NiAl (nickel monoaluminide) [#221], step along [010] on the Al-terminated (100) surface, unreconstructed, one layer high, from the vicinal (301) surface with terraces 8.6 Å wide, second lowest-energy edge termination in PBEsol at midway chemical potentials, whose least coordinated atom is Al with 6 neighbours, with 0.5 more Al atoms per period than the crystal and its terraces would have / DFT (PBEsol) / number of missing neighbours per period (within 2.98 Å, beyond the terraces'): 6 / step period: 2.86 Å / step height: 2.86 Å